Relaxed structures from a DFT study of the aqueous oxidation of the Ge-Si bond of GeH2(SiH3)-SiH3 (a cluster model of SiGe) by H2O2; no further explicit waters, one-step oxidation

They can include metastable forms and fragments. Learned potentials proposed many of the starting structures.

The reactants' complex (1 Ge, 10 H, 2 O and 2 Si atoms, singlet), relaxed in B3LYP-D4 in a continuum of water:
15
pbc="F F F"
Si 1.659 -0.598 1.499
Ge 1.089 0.026 -0.737
Si -0.408 1.89 -0.765
O -2.089 -1.593 0.554
O -2.483 -1.467 -0.822
H 0.428 -0.79 2.309
H 2.441 -1.863 1.519
H 2.476 0.472 2.13
H 0.428 -1.175 -1.456
H 2.372 0.37 -1.526
H 0.251 3.086 -0.18
H -1.612 1.57 0.048
H -0.843 2.215 -2.149
H -2.082 -0.668 0.864
H -1.627 -1.475 -1.29

The products' complex (1 Ge, 10 H, 2 O and 2 Si atoms, singlet), relaxed in B3LYP-D4 in a continuum of water:
15
pbc="F F F"
Si 1.933 1.382 -0.167
Ge 0.603 -0.246 -1.308
Si -1 -1.987 0.83
O -2.16 1.665 0.48
O -0.744 -0.664 -0.118
H 1.077 2.543 0.182
H 3.052 1.827 -1.035
H 2.475 0.775 1.075
H 1.314 -1.581 -1.604
H -0.148 0.266 -2.548
H -1.143 -3.212 0.001
H -2.249 -1.754 1.594
H 0.129 -2.19 1.776
H -1.468 2.337 0.57
H -1.671 0.839 0.272
